First-principles data

According to LAK on r2SCAN geometries, an O atom (bonded to 1 In, 2 Ga and 1 Zn; 2.64 Å from the defect) at interstitial H (charge -1; as H on metal; nearest metals Ga at 1.7 Å, Zn at 1.8 Å, Ga at 2.9 Å, Zn at 2.9 Å and Ga at 3.2 Å) in a-InGaZnO4 (remark: such values missed their lab check; a learned potential made the glass; usually not the lowest form at this charge) has a quadrupole coupling C_Q of ¹⁷O of -2.84 MHz.